With HSE06-D3(BJ)//r²SCAN+rVV10 with a ωB97M-V cluster correction, we obtain for the etch step (*O)SiF3 + PF5(g) → *OPF4 + SiF4(g) (PF5 breaking the last Si-O back bond; once the site has reacted with 1 HF) on hydroxylated α-quartz SiO2(0001) (9.7 geminal silanols/nm²) (1.44 nm² cell) (remark: not checked against measurements; includes a rearrangement after desorption; other bonds change too) an E_des of the gaseous product of -1.98 eV.